crystal  space group  system  functional  result
orthorhombic NiAg₅  Cmmm  +1.5% biaxial strain in the (001) plane  LDA  density of states within about 0.2 eV of the Fermi level 0.389 states/eV per atom
2H-silicon carbide  P6₃mc  +0.5% uniaxial strain along [11-20]  PBEsol+D3  energy relative to the unstrained cell 0.282 meV/atom; uniaxial stress, positive in tension 2.362 GPa